Calculated properties

BEEF-vdW on rev-vdW-DF2 geometries run on bare (0001) surface of α-Al₂O₃, ordered monolayer of the alcohol C8H18O (R-OH → RO* + H*, R = octyl, H* on a surface anion) (remark: this kind of calculation missed its lab check; at one density or more, protons moved, so the layer isn't quite the equation's product; at one density or more, a surface atom has sunk, which raises the work function, and another form may be as low) finished: energetically most favorable coverage on a per-molecule basis (out of 2.56, 3.41 and 5.11) = 5.11 molecules/nm²
rev-vdW-DF2 run on adsorbate-free monoclinic HfO₂(-111) surface, ordered monolayer of the carboxylic acid C9H18O2 (R-COOH → RCOO* + H*, R = octyl, H* on a surface anion) (remark: this kind of calculation missed its lab check) finished: grafting density that minimizes the energy per molecule (candidates 2.29 and 4.58) = 2.29 molecules/nm²
optB88-vdW on rev-vdW-DF2 geometries run on bare Cu(100), ordered monolayer of the amine C18H39N (R-NH2 → RNH2*, R = octadecyl) (remark: this kind of calculation missed its lab check; at one density or more, not every molecule is bonded to the surface) finished: energetically most favorable coverage on a per-molecule basis (out of 3.94, 4.51 and 5.26) = 3.94 molecules/nm²
rev-vdW-DF2 run on bare Ru(0001), ordered monolayer of the alcohol C12H26O (R-OH → RO* + ½ H2, R = dodecyl) (remark: this kind of calculation missed its lab check) finished: energetically most favorable coverage on a per-molecule basis (out of 3.97, 4.54 and 5.29) = 3.97 molecules/nm²